Simulation summary

## amorphous HfO2 with 6.7 OH per nm², reaction O-H* + Ru(EtCp)2 → O-Ru(EtCp)* + EtCpH (Ru(EtCp)2 = bis(ethylcyclopentadienyl)ruthenium) at a full inhibitor layer of 3-hexyne (bound by hexyne + H* → C6H11*; 2.5 per nm²), less one molecule per cell,, 1.19 nm² cell
rev-vdW-DF2//r2SCAN+rVV10 results
remark: not checked against measurements; crowded by its periodic images; from a constrained structure, not a true saddle; one patch of a glass that a learned potential made
transition-state energy relative to the adsorbed state: 2.37 eV

## Si(110), with one H on each top Si atom, etch step (*Si)SiF3 + HF(g) → *SiH + SiF4(g) (HF breaking the last Si-Si back bond; once the site has reacted with 2 HF), 1.25 nm² cell
HSE06-D3(BJ)//r2SCAN+rVV10 results
remark: r2SCAN+rVV10 missed its lab check on barriers
ΔE‡ relative to the adsorbed reactants: 1.74 eV
transition state energy E_TS referenced to the free reactants: 1.56 eV

## bare W(110) surface, reaction Ru(tmm)(CO)3 → Ru(tmm)(CO)2* + CO* (Ru(tmm)(CO)3 = tricarbonyl(trimethylenemethane)ruthenium), 1.13 nm² cell
RPBE//r2SCAN+rVV10 results
remark: r2SCAN+rVV10 missed its lab check on barriers; the adsorbed molecule has a nearly broken bond
transition-state energy relative to the adsorbed state: 0.38 eV

## (0001) face of beta-Si3N4 carrying 6.0 OH and 6.0 NH groups per square nanometer, etch step (*N)SiF3 + HF(g) → *NH + SiF4(g) (HF breaking the last Si-N back bond; once the site has reacted with 2 HF), 1.50 nm² cell
HSE06-D3(BJ)//r2SCAN+rVV10 with a CCSD(T) cluster correction results
remark: r2SCAN+rVV10 missed its lab check on barriers; a higher saddle may lie on the way; the reference surface relaxed to a lower form; the surface is metastable, as it has a lower form
ΔE‡ relative to the adsorbed reactants: 1.18 eV
transition state energy E_TS referenced to the free reactants: 0.57 eV
energy barrier for the back reaction from the adsorbed product complex: 1.57 eV

## (101) surface of α-cristobalite SiO2 with a single-silanol density of 4.9 nm⁻², etch step (*O)SnF3 + HF(g) + H2O(g) → *OH + H2O(g) + SnF4(g) (HF breaking the last Sn-O back bond, with H2O as the proton's relay; once the site has reacted with 2 HF; Sn in place of the reacting Si atom; the site also has a dative bond to *OH), 1.63 nm² cell
RPBE//r2SCAN+rVV10 results
remark: r2SCAN+rVV10 missed its lab check on barriers; a barrierless path may exist; a higher saddle may lie on the way; a lower adsorbed state, with the proton already passed, may exist; a proton is already shared or passed in the adsorbed state; the saddle covers only a later part of the step
ΔE‡ relative to the adsorbed reactants: 1.16 eV

## TiN(100) (clean surface), reaction Hf(NEtMe)4 → C12H31HfN4* + H* (by C-H scission, with the H going to the surface's N; Hf(NEtMe)4 = tetrakis(ethylmethylamido)hafnium), 1.16 nm² cell
rev-vdW-DF2//r2SCAN+rVV10 results
remark: r2SCAN+rVV10 missed its lab check on barriers; crowded by its periodic images
transition-state energy relative to the adsorbed state: 1.22 eV
ΔE_TS (vs. separated reactants): -1.11 eV

## bare Cu(100) surface, etch step XeF2(g) → F (on 2 Cu) + XeF (on 2 Cu) (XeF2 breaking its Xe-F bond), 1.01 nm² cell
r2SCAN+rVV10 results
remark: not checked against measurements; no saddle was found
forward activation energy, relative to the initial state (IS): 0.00 eV

## bare Co(0001), reaction MoCl4* → MoCl3* + Cl* (further dissociation; following MoCl5 → MoCl4* + Cl*; the grafted Mo is bonded to seven Co of the surface), 0.84 nm² cell
r2SCAN+rVV10 results
remark: not checked against measurements
reaction barrier: 0.26 eV
ΔE‡_rev: 0.03 eV
overall reaction barrier, maximum energy rise from any state to a subsequent state: 0.26 eV

## adsorbate-free InP(110), reaction AsH3(g) → AsH2* + H* (dissociative adsorption; AsH2 goes to the In atom and H to the P atom) at two top atoms that surface each other across a trough (bare In and bare P), 1.47 nm² cell
HSE06-D3(BJ)//r2SCAN+rVV10 results
remark: r2SCAN+rVV10 missed its lab check on barriers
barrier height ΔE‡ referenced to the adsorbed reactant state: 0.32 eV
transition state energy E_TS referenced to the non-interacting reactants: -0.48 eV
barrier ΔE‡ to the back reaction: 0.42 eV

## clean Si(001)-2×1, with one Sn atom just under the site, reaction BH3(g) → BH2* + H* (dissociative adsorption) at the two atoms of one dimer (bare Si and bare Si), 2.36 nm² cell
r2SCAN+rVV10 results
remark: this method missed its lab check on barriers
forward reaction barrier from the adsorbed state: 0.07 eV
relative energy of the transition state (zero = separated reactants): -2.09 eV
ΔE‡_rev: 0.04 eV

## α-Al2O3(0001), hydroxylated, 15.3 bridging OH groups/nm², reaction O-H* + Hf(OMe)4 → O-Hf(OMe)3* + MeOH (first ligand exchange), 1.37 nm² cell
RPBE//r2SCAN+rVV10 results
remark: r2SCAN+rVV10 missed its lab check on barriers
forward reaction barrier from the adsorbed state: 0.31 eV
relative energy of the transition state (zero = separated reactants): 0.60 eV
reverse barrier height with respect to the products in their adsorbed state: 0.63 eV
overall activation energy, largest rise from any state to a later one, with desorption included: 0.60 eV

## (0001)-oriented 4H-SiC whose topmost Si atoms each carry one chemisorbed H, reaction Si-H* + Ru(EtCp)2 → Si-Ru(EtCp)* + EtCpH (Ru(EtCp)2 = bis(ethylcyclopentadienyl)ruthenium), 0.98 nm² cell
rev-vdW-DF2//r2SCAN+rVV10 results
remark: r2SCAN+rVV10 missed its lab check on barriers; a lower path may exist; crowded by its periodic images; on the hexagonally stacked one of this polytype's two terraces; the saddle covers only part of the step; the saddle may be that of another motion
transition-state energy relative to the adsorbed state: 3.28 eV